Crystal	Symmetry	System	Functional	Result
cubic AgInSn	F-43m, cubic	-	PET-OMat-S (machine-learned potential)	min. optical phonon freq. at Γ (imag. as negative) 95.32 cm⁻¹
MoB4	Immm	-	PBEsol	min. optical phonon freq. at Γ (imag. as negative) 332.9 cm⁻¹
CuNCO	P21/m	-	rev-vdW-DF2	min. optical phonon freq. at Γ (imag. as negative) 63.63 cm⁻¹
tetragonal Be4MgTe5	I-4m2, tetragonal	-	PBEsol	min. optical phonon freq. at Γ (imag. as negative) 43.65 cm⁻¹; onset of the high-absorption region (α ≥ 10/μm) 3.360 eV; reflectance R at λ = 589 nm 25.65 %; refractive index at 589 nm 3.053; extinction coefficient κ (λ = 589 nm) 0.002; refractive index at 193 nm 1.210
orthorhombic MnFeCo20Cu2	Amm2, orthorhombic	-	SevenNet-0 (machine-learned potential)	min. optical phonon freq. at Γ (imag. as negative) 32.67 cm⁻¹
orthorhombic Zn2CuGaSe4	Amm2, orthorhombic	-	MACE-MPA-0 (machine-learned potential)	min. optical phonon freq. at Γ (imag. as negative) 46.42 cm⁻¹
Au2CuSn	P4/mmm	-	HSE06	min. optical phonon freq. at Γ (imag. as negative) 34.99 cm⁻¹
monoclinic Na2Li2RhO4	C2/m, monoclinic	-	PET-OMat-S (machine-learned potential)	min. optical phonon freq. at Γ (imag. as negative) 161.9 cm⁻¹
orthorhombic IrMoO5	Amm2, orthorhombic	-	PET-OMat-S (machine-learned potential)	min. optical phonon freq. at Γ (imag. as negative) 61.87 cm⁻¹
tetragonal La2Pt4GaAl3	P-4m2, tetragonal	-	PBEsol	min. optical phonon freq. at Γ (imag. as negative) 54.88 cm⁻¹
Ca3RuO6	C2/m	-	MACE-MPA-0 (machine-learned potential)	min. optical phonon freq. at Γ (imag. as negative) 69.20 cm⁻¹
monoclinic CoMoSe4	P2/c, monoclinic	-	PBEsol	min. optical phonon freq. at Γ (imag. as negative) 96.81 cm⁻¹
orthorhombic Hf2FeSi	Pmmn, orthorhombic	-	MACE-MPA-0 (machine-learned potential)	min. optical phonon freq. at Γ (imag. as negative) 68.90 cm⁻¹
monoclinic ZnHgSSe	P2/m, monoclinic	-	PET-OMAD-S (machine-learned potential)	min. optical phonon freq. at Γ (imag. as negative) -112.3 cm⁻¹
rhombohedral Sr2CaB6O12	R-3, rhombohedral	-	MACE-MPA-0 (machine-learned potential)	min. optical phonon freq. at Γ (imag. as negative) 103.3 cm⁻¹
trigonal La2GeBr2	P-3m1, trigonal	-	r2SCAN+D3(BJ)	min. optical phonon freq. at Γ (imag. as negative) 66.60 cm⁻¹
SrCaLa4O8	Amm2	-	SevenNet-l3i5 (machine-learned potential)	min. optical phonon freq. at Γ (imag. as negative) -65.50 cm⁻¹
Rb4OsO4	C2/m	-	MACE-MPA-0+D3(BJ) (machine-learned potential)	min. optical phonon freq. at Γ (imag. as negative) 75.79 cm⁻¹
monoclinic Co2Pd3Pt4	C2/m, monoclinic	-	EAM (force field)	min. optical phonon freq. at Γ (imag. as negative) 90.72 cm⁻¹
monoclinic PtNi3Ge2Si2	Pm, monoclinic	-	MACE-MPA-0 (machine-learned potential)	min. optical phonon freq. at Γ (imag. as negative) 79.96 cm⁻¹
tetragonal Pb4SSe2Te	P4mm, tetragonal	-	PET-MAD-S 1.6 (machine-learned potential)	min. optical phonon freq. at Γ (imag. as negative) -70.71 cm⁻¹
monoclinic C5H8NO3PS	P21/c, monoclinic	under 4.5 GPa	HSE06+D3(BJ)	min. optical phonon freq. at Γ (imag. as negative) 65.92 cm⁻¹
tetragonal Ti2WGe2	P4/mbm, tetragonal	-	rev-vdW-DF2	min. optical phonon freq. at Γ (imag. as negative) 81.69 cm⁻¹
CrAlF6	R-3	-	PBEsol	min. optical phonon freq. at Γ (imag. as negative) 126.9 cm⁻¹